Crystal & Space group & Functional & Remark & Calculated energy band gap [eV] \\
\hline
LiAgTcBr$_6$ & P-31c & HSE06 & - & 2.11 \\
MnNbS$_4$ & P2/m & HSE06 & - & 0.00 \\
Ca$_2$Ir$_3$O$_8$ & C2/m & HSE06 & - & 1.45 \\
Cs$_2$MoCl$_4$F$_2$ & C2/m & HSE06 & - & 2.02 \\
lanthanum silver oxysulfide (LaAgOS) & P4/nmm & r2SCAN & - & 1.77 \\
TlPb$_2$Ta$_3$O$_{10}$ & P4/mmm & HSE06 & - & 3.08 \\
CaHgI4 & P2/m, #10 & HSE06 & - & 2.10 \\
HfZn$_2$Al$_5$ & C2/m & r2SCAN & - & 0.00 \\
Ag2NpI8 & C2/m & HSE06 & - & 1.77 \\
ScZr$_2$NbC$_4$ & P2/m & HSE06 & - & 0.00 \\
Mg5Zn2Sn & I4/mcm & r2SCAN & - & 0.00 \\
RuRhSb$_6$ & C2/m & r2SCAN+rVV10 & - & 0.00 \\
KUO(PO4) & C2/c & r2SCAN+U & - & 2.20 \\
In$_2$ZrF$_6$ & P-3m1 & HSE06 & - & 1.67 \\
Ta$_3$W & Cm & r2SCAN & - & 0.00 \\
LaMnAl$_{11}$O$_{19}$ & P6$_3$mc & HSE06 & - & 5.12 \\
TiNi$_6$Zn$_3$ & P2$_1$/m & r2SCAN & - & 0.00 \\
Rb$_2$WI$_2$Cl$_4$ & I4/mmm & r2SCAN+U+rVV10 & - & 1.54 \\
Tl$_2$MnNpTe$_4$ & P2/m & HSE06 & - & 0.00 \\
FeRh$_6$Pt$_5$ & Immm & r2SCAN & - & 0.00 \\
K$_2$ZnCr$_4$O$_{14}$·2H$_2$O & P-1 & HSE06 & - & 4.12 \\
CaCuF$_4$ & Cmc2$_1$ & r2SCAN+U & - & 3.02 \\
CsHoZnSe$_3$ & Cmcm & HSE06 & 4f levels left out & 3.03 \\
CaGaSiH & P3m1 & r2SCAN & - & 0.50 \\